First-principles data

## La4Ir8Si3Ge5 (space group C2)
PET-MAD-S 1.6 (machine-learned potential) results
volume: 18.2 Å³ per atom

## RuCo2Ag (space group P3m1)
SevenNet-0 (machine-learned potential) results
volume: 13.5 Å³ per atom

## antimony monophosphide (space group P-1)
rVV10 results
volume: 26.8 Å³ per atom

## Ti4NiZn (space group P4/mmm)
SG4 results
volume: 14.9 Å³ per atom

## LiAgInGaS4 (space group C2)
optB88-vdW results
volume: 23.1 Å³ per atom

## Ta3MoC4 (space group Pm-3m)
MS-B86bl results
volume: 10.9 Å³ per atom

## Y2Co2Ga (space group P4/mbm)
DFT (PBEsol) results
volume: 17.7 Å³ per atom

## ZrPt4Hg4 (space group I4/mmm)
r2SCAN meta-GGA results
volume: 18.3 Å³ per atom

## ordered PtS0.5Te1.5 (space group C2/m)
r2SCAN+D3(BJ) results
volume: 25.8 Å³ per atom

## Ni3PdTi4 (space group Cm)
DFT (PBEsol) results
volume: 13.5 Å³ per atom

## IrNi (space group R-3m)
r2SCAN meta-GGA results
volume: 12.6 Å³ per atom

## Mg2TaPt3 (space group P4/mmm)
MACE-MPA-0 (machine-learned potential) results
volume: 16.0 Å³ per atom

## ScInS2 (space group P63/mmc)
r2SCAN meta-GGA results
volume: 22.5 Å³ per atom

## Ti2MoAl2 (space group P-1)
PET-OMAD-S (machine-learned potential) results
volume: 15.6 Å³ per atom

## CsRb2Ag3BiSb (space group R3m)
r2SCAN meta-GGA results
volume: 35.5 Å³ per atom

## Pd8SeS (space group P-4)
r2SCAN meta-GGA results
volume: 15.4 Å³ per atom

## CsRbPb2Bi2 (space group Imm2)
r2SCAN meta-GGA results
volume: 42.6 Å³ per atom

## SrLa2ZrO6 (space group R3)
DFT (PBEsol) results
volume: 15.7 Å³ per atom

## SnPb3 (space group I-42d)
DFT (PBEsol) results
volume: 30.2 Å³ per atom

## Hf3Co (space group Pm-3n)
r2SCAN meta-GGA results
volume: 18.4 Å³ per atom

## VCrFe5 (space group I4mm)
MACE-MPA-0 (machine-learned potential) results
volume: 12.0 Å³ per atom

## NdNiSb2 (space group P4/nmm)
MACE-MPA-0 (machine-learned potential) results
volume: 23.9 Å³ per atom

## HfSe4 (space group P4/mcc)
PET-OMAD-S (machine-learned potential) results
volume: 23.6 Å³ per atom

## PtCu4Ga (space group P-3m1)
r2SCAN meta-GGA results
volume: 12.7 Å³ per atom